Simulation summary

Within RPBE, Mg4CuSe5 (I4/mmm) (+1.5% biaxial strain in the (001) plane) is found to have a computed band gap of 0.0 eV.
ZrSi₃O₈ (P2/m) was studied in RPBE, where its computed band gap equals 1.4 eV.
Within PBE0, 4H-Ge (P6₃/mmc) is found to have a computed smallest direct gap of 1.210 eV.
TiMo₃CN₃ (P3m1) was studied in SevenNet-0 (machine-learned potential), where its volume equals 10 Å³ per atom.
In₂GeSiO₇ (Cm) (+1% uniaxial strain along [010]) was studied in PBEsol, where its energy relative to the unstrained cell equals 0.336 meV/atom and its uniaxial stress, positive in tension equals 1.047 GPa.
luzonite-type Ga₀.₇₅In₀.₂₅N was studied in GFN1-xTB (tight binding), where its volume equals 14 Å³ per atom.
rock salt ZrO (Fm3̄m) was studied in PET-OMat-S (machine-learned potential) (remark: without LO-TO splitting), where its top optical phonon equals 385 cm⁻¹.
Within PBE, LuBiAl₂O₆ (P4/mmm) (at 2.5 GPa) is found to have a lattice constant a of 5.267 Å, a lattice constant c of 3.713 Å, a density of 8.607 g/cm³, a mean distance to the nearest neighbour of 2.010 Å, a shortest distance from O to its first shell of neighbours of 1.857 Å and a longest distance from O to its first shell of neighbours of 1.863 Å.
Within PBE, ScGa2AlO6 (Cm) (remark: doubtful) is found to have a hole mass (harmonic mean over directions) of 3.594 m_e.
Within PBE, a sheet of InTe is found to have an electron affinity of 3.7 eV.
cubic perovskite CsSrF₃ was studied in WC, where its mean electron mass equals 0.45 electron masses.
Within PBEsol, ordered W₀.₇₅Mo₀.₂₅C (Imm2) is found to have a computed band gap of 0.0 eV.
Within PBEsol, LiCuSi (P-62m) is found to have a volume of 14 Å³ per atom.
Within MACE-MPA-0 (machine-learned potential), CdMn₄S₅ (R3̄m) (-0.75% biaxial strain in the (0001) plane) is found to have an energy relative to the unstrained cell of 0.517 meV/atom and a mean in-plane stress, positive in tension of -0.622 GPa.
ordered Hf₀.₄Ti₀.₆C (R3̄m) (+1% biaxial strain in the (0001) plane) was studied in r2SCAN, where its volume equals 11 Å³ per atom.
CoNi₃SiGe₃ (Pm) (+2.25% shear strain between [100] and [010]) was studied in WC, where its computed band gap equals 0.0 eV.
Within PET-MAD-S 1.6 (machine-learned potential), Ag₂TaNbO₆ (R3) (+3% biaxial strain in the (0001) plane) is found to have an energy relative to the unstrained cell of 16.11 meV/atom and a mean in-plane stress, positive in tension of 6.599 GPa.
Sr2TiSnO6 (P4/mmm) was studied in PBEsol (remark: doubtful), where its hole mass (harmonic mean over directions) equals 1.084 m_e.
Ag₄FCl₃ (P4/mmm) (+0.5% biaxial strain in the (110) plane) was studied in SevenNet-0 (machine-learned potential), where its volume equals 21 Å³ per atom.
Li₃As₂SbO₆ (C2/m) was studied in PBE+U, where its computed smallest direct gap equals 0.683 eV.
Within PW91, body-centered cubic Ag is found to have a density of states within about 0.2 eV of the Fermi level of 0.288 states/eV per atom and a mean Fermi velocity of 13.72 10⁵ m/s.
Cd₄S₂SeTe (Pmm2) (at 1.5 GPa) was studied in rev-vdW-DF2, where its longest distance from Se to its first shell of neighbours equals 2.776 Å and its change in volume equals -4.293 %.
Pb4SnTe5 (I4/mmm) was studied in GFN1-xTB (tight binding), where its bulk modulus equals 97 GPa.
Within PBE, TaSi3C2Ge2 (P3m1) (at 4 GPa) is found to have a lattice constant a of 3.074 Å, a lattice constant c of 13.82 Å, a density of 6.381 g/cm³, a mean distance to the nearest neighbour of 2.114 Å and a mean distance from the Ta site to its 10 nearest neighbours of 2.912 Å.
TaNbP2 (P3m1) was studied in WC (remark: doubtful: it includes the strain energy of another functional's geometry), where its energy of formation equals -0.2 eV per atom.
Co₃NiB₂ (Fmm2) (+1.5% uniaxial strain along [010], other dimensions held) was studied in vdW-DF-cx, where its density of states within about 0.2 eV of the Fermi level equals 1.221 states/eV per atom, its spin polarisation near the Fermi level equals -50.35 % and its largest spin moment on one atom equals 0.807 μB.
Within LDA, Ga3Te (Fm-3m) is found to have an energy of formation of 0.1 eV per atom.
Within HSE06@PBE, a sheet of HfPt2SSe5 (-2% uniaxial strain along a shortest lattice vector) (remark: doubtful) is found to have an electron affinity of 4.6 eV.
Pb2SbNbO6 (Amm2) was studied in PBE, where its hole mass (harmonic mean over directions) equals 0.881 m_e.
Na₄MgNi₃F₁₂ (Cmmm) was studied in PBE+U, where its net moment equals 0.1 μB per atom.
Within r2SCAN, LiFe6Ga4 (R-3m) (-4.5% biaxial strain in the (0001) plane) is found to have a net moment of 1.1 μB per atom.
Within PBE, Lu2Si2O7 (C2/m) (+3% biaxial strain in the (001) plane, other dimensions held) is found to have a mean distance to the nearest neighbour of 1.766 Å, a shortest distance from Si to its first shell of neighbours of 1.656 Å and a longest distance from Si to its first shell of neighbours of 1.665 Å.